[r²SCAN] CuHgBe5AlTe8 (P-42m): V/N = 25.2 Å³/atom
[r2SCAN+rVV10] BaHfN2 (P4/nmm), temperature: 1200, phases: crystal: mean atomic volume of the crystalline phase from first-principles MD at 1200 K = 18.27 Å³/atom
[r²SCAN] LiRhCdSn (R-3m), (01-12) facet (remark: on (01−12), nearest to Rh): E_a(H2* dissociation, r2SCAN) = 0.53 eV, DFT-r2SCAN reaction barrier for H2 dissociation starting from the free molecule and clean surface = 0.45 eV, E_TS for H2 dissociation in r2SCAN = 0.45 eV
[r²SCAN] Ru3Al2Ge2 (I4/mmm), (001) facet: DFT-r2SCAN adsorption energy of atomic hydrogen = -0.25 eV, r²SCAN adsorption energy of CO = -0.24 eV, difference in adsorption energy (H minus CO) at the r2SCAN level = -0.01 eV
[r²SCAN] ZrVZn4 (P4/mmm): V/N = 15.4 Å³/atom
[r2SCAN+U] Cu3TiO4 (P2/m), (010) facet: specific surface energy = 0.95 J/m^2
[RPA, on RPBE's structures] Ru3Pt (P-3m1), (0001) facet, sites: 1: adsorption energy ΔE_ads of H at the random-phase approximation (RPA) level = -0.22 eV
[r²SCAN] CsNaLiAlO3 (Cc): V/N = 15.1 Å³/atom
[r2SCAN+rVV10] HfSe2S (P21/m), (10-3) surface (remark: perhaps lowered by a distortion): specific surface energy = 0.28 J/m^2
[r2SCAN+U+rVV10] NaCo2O4 (P21/m): computed band-gap energy = 1.37 eV
[r²SCAN] CoV3N4 (P63/mmc), (10-11) facet: specific surface energy = 2.76 J/m^2
[r²SCAN] aluminium sulfide (C2/m), (20-1) facet: ionisation energy = 6.99 eV
[the study of a defect (r2SCAN+rVV10, against HSE06's band edges)] monoclinic GaTe (C2/m), interstitial H: E_form (mid-gap Fermi level, growth conditions favoring the defect) = 1.66 eV
[r²SCAN] monoclinic Gd2O3 (C2/m): largest atom-resolved magnetic moment = 6.85 μ_B, saturation magnetic polarisation J_s = 0.00 T, energy change from FM to the most stable non-FM ordering = -5 meV per magnetic atom
[HSE] BiHgO2Cl (P21/m): computed smallest valence-to-conduction band separation at the same k-point = 3.27 eV
[HSE] Na3Ga2(PO4)2F3 (Cmcm): computed band-gap energy = 6.06 eV
[r²SCAN] Sn13Ge4 (Fd-3m): theoretical density = 4.86 g cm⁻³, energy above the convex hull of competing phases = 56 meV atom⁻¹, E_coh = 3.35 eV per atom
[r²SCAN] TiSbTe (Immm): net magnetization = 0.00 μB per atom
[HSE] CdZnS2 (Pmc21): computed band-gap energy = 2.66 eV
[r²SCAN] NbAl (Cmmm), (111) facet: workfunction = 4.51 eV
[RPBE] MnPdGe (P-62m), (11-21) facet, slab: large: ΔE_O (RPBE) = 0.30 eV
[r2SCAN+rVV10] RaNbO3 (Pm-3m), (310) facet: specific surface energy = 1.57 J/m^2
[r²SCAN] ScZrTe4 (P2/m): bulk modulus B = 23 GPa
[revTPSS] Pt4ZnAl4Si3 (R3m): net magnetization = 0.00 μB per atom